Computed values

At the DFT (r2SCAN) level, an In atom (with a share of the trapped electrons; neighbours O at 2.07, 2.22, 2.23 and 2.34 Å; H at 1.70 Å; nearest metal Ga at 2.88 Å; 1.7 Å from the defect) at an O vacancy with one H 2.3 Å away (charge -1; as H on metal; the missing O was bonded to 4 In; the metals nearest to the vacant site are Ga at 1.6 Å, In at 2.2 Å, In at 2.3 Å, In at 2.6 Å and In at 3.7 Å) in amorphous indium gallium oxide with an atomic In:Ga ratio of 3:1 (remark: not checked against measurements; a learned potential made the glass; it may ionize in a larger cell; metals trap two of the electrons, and in HSE06 such forms are almost never as stable as charge +1; without the cell's charged background, about 0.2 eV higher per unit of positive charge; with the core hole its sign may differ) shows an initial-state In 1s binding-energy shift (relative to its element's mean in the defect-free film) of 0.68 eV and an initial-state In 1s binding-energy shift (relative to the same atom without the defect) of 0.54 eV.

At the DFT (r2SCAN) level, an In atom (bonded to 6 O; 3.93 Å from the defect) at an O vacancy holding two H (charge 0; as two H on metals; the missing O was bonded to 2 In and 2 Zn; nearest metals Zn at 2.1 Å, In at 2.3 Å, In at 2.5 Å, In at 3.0 Å and Zn at 3.3 Å) in amorphous indium zinc oxide with an atomic In:Zn ratio of 2:1 (remark: not checked against measurements; a learned potential made the glass; includes a lasting rearrangement of the glass; with the core hole its sign may differ) shows an initial-state In 1s binding-energy shift (relative to its element's mean in the defect-free film) of -0.44 eV and an initial-state In 1s binding-energy shift (relative to the same atom without the defect) of -0.30 eV.